Q: What does transition-state theory on r2SCAN+rVV10 (no better than guessing on published processes) give for the initial uptake of Mo(CO)6 after the inhibitor N,N-dimethylaniline (100 Pa; a layer with a one-molecule gap in each cell wherever it stays) on adsorbate-free W(110) against non-crystalline Si₃N₄ with 4.3 NH₂ and 4.3 NH per square nanometre (precursor at 10 Pa) (remark: this method missed its lab check on sticking probabilities; first steps on ideal surfaces, not a film's selectivity; one patch of a glass that a learned potential made; the slab has a lower form; this approach missed its lab check on selectivity; uptake on W(110) may be too high)?
A: The log10 of the uptake rate ratio of W(110) to Si₃N₄ at 150 °C is 11.8, the log10 of the uptake rate ratio of W(110) to Si₃N₄ at 250 °C is 10.3 and the log10 of the uptake rate ratio of W(110) to Si₃N₄ at 350 °C is 9.3.